formula	symmetry	system	method	remark	result	experimental value
BaIrSiO6	P312, trigonal	-	PBEsol+SOC	-	near-Fermi-level density of states (DOS, window half-width ≈ 0.2 eV) 0.461 states/eV per atom; highest spin moment of any atom 0.526 μ_B; maximum absolute local orbital moment 0.124 μ_B	-
ScSbGa2O6	Pcc2, orthorhombic	-	MACE-MPA-0+D3(BJ) (machine-learned potential)	-	polycrystalline shear modulus in the Voigt-Reuss-Hill approximation 26.27 GPa; Young's modulus E in the Hill approximation 72.27 GPa; highest zone-center phonon frequency of the computed cell 675.3 cm^-1; Voigt-Reuss-Hill Poisson ratio ν_VRH 0.376; polycrystalline longitudinal elastic wave velocity v_l 5.014 km/s; transverse sound velocity v_t of the polycrystalline aggregate 2.238 km/s	-
Ta2PtGa3	R-3m	-	PET-OMat-S (machine-learned potential)	without LO-TO splitting	ω_max(Γ) 331 cm^-1	-
IrPdAl4	C2/m	-	MS0	-	calculated bandgap 0.0 eV	-
cuprite Cu2O	-	-	GLLB-SC	-	calculated minimum vertical band gap 1.111 eV	band gap 2.1 eV (direct)
SnGe3O4	P1	-	r2SCAN+rVV10	-	a 4.809 Å; b 5.114 Å; c 5.348 Å; mass per unit volume 5.064 g/cm^3; nearest-neighbor distance averaged over all atoms 1.936 Å; minimum first-shell distance around Ge 1.893 Å	-
Sc2Au2SnGe	P-4m2, tetragonal	-	LAK	doubtful: it includes the strain energy of another functional's geometry	mixing energy relative to ScAuSn and ScAuGe in the F-43m structure 15.48 meV/atom	-
Al6P2AsSb3	P3m1	-	DFT-r2SCAN	-	atomic volume 25 Å³ per atom	-
Cs2SeF2Cl4	I4/mmm, tetragonal	-	DFT-r2SCAN	-	atomic volume 29 Å³ per atom	-
CuZn2GaTe4	I-42m	-	DFT-HSE06	-	atomic volume 28 Å³ per atom	-
Cu2TiP2	P-3m1, trigonal	-	WC	-	lowest zone-centre optic mode frequency (negative when imaginary) 129.6 cm^-1	-
CdPbSeTe	P3m1, trigonal	-	revM06	-	calculated bandgap 2.7 eV	-
WAgGa	P4/nmm, tetragonal	-	PET-MAD-S 1.6 (machine-learned potential)	-	atomic volume 16 Å³ per atom	-
Ti2MoSi	P4_2/mmc, tetragonal	-	BEEF-vdW	-	near-Fermi-level density of states (DOS, window half-width ≈ 0.2 eV) 1.345 states/eV per atom	-
MgTe	R-3m, rhombohedral	+1% (0001) biaxial strain	PBEsol on HSE06 bands + spin-orbit coupling	doubtful	direction-averaged μ_e at room temperature 97.61 cm²/(V s); average in-plane electron mobility at room temperature (strain plane) 115.0 cm²/(V s); electron mobility perpendicular to the strained plane at room temperature 62.80 cm²/(V s); hole mobility at room temperature averaged over x, y and z 64.90 cm²/(V s); 300 K average hole mobility in the plane of the applied strain 35.21 cm²/(V s); μ_h (300 K, perpendicular to the strained plane) 124.3 cm²/(V s)	-
LiIr2	Fd-3m, cubic	-	DFT-PBEsol	-	formation enthalpy 0.2 eV atom⁻¹	-